Simulation summary

PET-OMAD-S (machine-learned potential) predicts that neutral antisite aluminum on the copper sublattice (next to 6 Al, 4 Cu and 2 Ni) in NiCu₅Al₄ (No. 8) (30-atom simulation cell, with respect to the elemental phases) has an energy of formation of 0.19 eV.

LDA gives neutral antisite tin on the aluminum sublattice in BaAl₂Sn₂ (No. 139) (25-atom simulation cell, with respect to the elemental phases) (remark: doubtful: it includes the strain energy of another functional's geometry) an energy of formation of 0.24 eV.

vdW-DF2 gives a neutral oxygen vacancy (site 4 of 4) in CdZn₆O₇ (No. 44) (28-atom simulation cell, with respect to the elemental phases) (remark: doubtful: it includes the strain energy of another functional's geometry) an energy of formation of 2.61 eV.

SOGGA predicts that neutral hydrogen at an interstitial site in CaScPt₂Al (No. 119) (25-atom simulation cell, with respect to the elemental phases) (remark: doubtful: it includes the strain energy of another functional's geometry) has an energy of formation of -0.17 eV.

r2SCAN predicts that a neutral magnesium vacancy in dimagnesium iron hexahydride (Mg₂FeH₆) (No. 225) (36-atom simulation cell, with respect to the elemental phases) has an energy of formation of 4.52 eV.

HSE06 predicts that a neutral thorium vacancy in ThIr₂Ge₂ (No. 129) (40-atom simulation cell, with respect to the elemental phases) (remark: doubtful: it includes the strain energy of another functional's geometry) has an energy of formation of 5.28 eV.

vdW-DF-cx gives neutral interstitial indium in Y₄Ni₂InSn₄ (No. 2) (33-atom simulation cell, with respect to the elemental phases) (remark: doubtful: it includes the strain energy of another functional's geometry) an energy of formation of 0.96 eV.

r2SCAN predicts that neutral antisite magnesium on the zirconium sublattice in MgZr₃N (No. 221) (35-atom simulation cell, with respect to the elemental phases) has an energy of formation of 0.96 eV.

PBEsol predicts that a neutral iridium vacancy (next to 2 Fe, 6 Ir and 4 Rh) in FeIr₂Rh (No. 25) (32-atom simulation cell, with respect to the elemental phases) (remark: not the ground state) has an energy of formation of 2.07 eV.

r2SCAN+SOC gives a neutral Pd vacancy (8-fold site) in Pd7InSb2 (I4/mmm) (30-atom cell, from the pure elements) (remark: doubtful: it includes the strain energy of another functional's geometry) an energy of formation of 1.00 eV.

SG4 predicts that a neutral Se vacancy (site 2 of 5) in Hg2Zn3Se5 (Cm) (30-atom cell, from the pure elements) (remark: doubtful: it includes the strain energy of another functional's geometry) has an energy of formation of 1.68 eV.

HSE06 gives a neutral Ga vacancy (site 3 of 3) in Sr2PtZn3Ga4 (P-4m2) (30-atom cell, from the pure elements) (remark: doubtful: it includes the strain energy of another functional's geometry) an energy of formation of 1.02 eV.

r2SCAN+D3(BJ) gives a neutral gold vacancy in Pd₂AuSn (No. 123) (32-atom simulation cell, with respect to the elemental phases) an energy of formation of 0.69 eV.

BEEF-vdW gives neutral antisite ruthenium on the sodium sublattice in Na₂RuF₆ (No. 162) (27-atom simulation cell, with respect to the elemental phases) (remark: doubtful: it includes the strain energy of another functional's geometry) an energy of formation of 4.94 eV.

HSE06 gives a neutral C interstitial in Pd5AuIn6 (P2/m) (24-atom cell, from the pure elements) (remark: doubtful: it includes the strain energy of another functional's geometry) an energy of formation of 4.44 eV.

r2SCAN predicts that neutral antisite gallium on the zirconium sublattice in ZrNbGa (No. 129) (24-atom simulation cell, with respect to the elemental phases) has an energy of formation of 2.02 eV.

rMS-RPBEl predicts that a neutral O interstitial in CaSn2Sb (P4/mmm) (32-atom cell, from the pure elements) (remark: doubtful: it includes the strain energy of another functional's geometry) has an energy of formation of -1.59 eV.

PBEsol gives neutral antisite antimony on the phosphorus sublattice (site 4 of 4) in In₄AlP₄Sb (No. 44) (30-atom simulation cell, with respect to the elemental phases) an energy of formation of 0.73 eV.

AM05 predicts that a neutral zinc vacancy (next to 4 Se) in Cd₂Zn₂SSe₃ (No. 156) (32-atom simulation cell, with respect to the elemental phases) (remark: doubtful: it includes the strain energy of another functional's geometry) has an energy of formation of 3.04 eV.

PET-MAD-S 1.6 (machine-learned potential) gives a neutral tellurium vacancy (site 1 of 2) in SrGa₂Te₄ (No. 66) (28-atom simulation cell, with respect to the elemental phases) an energy of formation of 2.14 eV.

r2SCAN predicts that a neutral P-on-Al antisite in Ga3AlN2P2 (Amm2) (32-atom cell, from the pure elements) has an energy of formation of 2.84 eV.

r2SCAN+D3(BJ) gives neutral antisite tungsten on the titanium sublattice in Ti₂WMoS₈ (No. 44) (24-atom simulation cell, with respect to the elemental phases) an energy of formation of 1.97 eV.

BEEF-vdW gives a neutral copper vacancy in Ba₂CuGeSi₂ (No. 69) (24-atom simulation cell, with respect to the elemental phases) (remark: doubtful: it includes the strain energy of another functional's geometry) an energy of formation of 1.00 eV.

r2SCAN predicts that neutral antisite selenium on the tellurium sublattice in LaAgSeTe (No. 14) (32-atom simulation cell, with respect to the elemental phases) has an energy of formation of -0.34 eV.

SOGGA gives a neutral Al vacancy (site 2 of 3) in Fe4CoAl5 (P4/mmm) (40-atom cell, from the pure elements) (remark: doubtful: it includes the strain energy of another functional's geometry) an energy of formation of 4.07 eV.

PBEsol gives a neutral Ti vacancy in WTiO4 (P21) (24-atom cell, from the pure elements) an energy of formation of 4.08 eV.

HSE06 predicts that neutral interstitial phosphorus in BaPdP (No. 198) (24-atom simulation cell, with respect to the elemental phases) (remark: doubtful: it includes the strain energy of another functional's geometry) has an energy of formation of 1.39 eV.

r2SCAN gives a neutral indium vacancy in ScIr₂In (No. 123) (32-atom simulation cell, with respect to the elemental phases) an energy of formation of 3.43 eV.

r2SCAN predicts that neutral antisite silver on the yttrium sublattice in Ca₃Y₃AgS₈ (No. 166) (30-atom simulation cell, with respect to the elemental phases) has an energy of formation of 5.62 eV.

r2SCAN gives a neutral hafnium vacancy in Sr₂HfAlO₆ (No. 225) (40-atom simulation cell, with respect to the elemental phases) an energy of formation of 18.39 eV.

OFR2 gives neutral interstitial iridium in La₇Ir₃ (No. 186) (Ir-rich limit, 40-atom supercell) (remark: doubtful: it includes the strain energy of another functional's geometry) an energy of formation of -0.87 eV.

PBEsol predicts that a neutral sulfur vacancy (site 2 of 2) in Ta₆CoC₃S₆ (No. 12) (32-atom simulation cell, with respect to the elemental phases) has an energy of formation of 2.51 eV.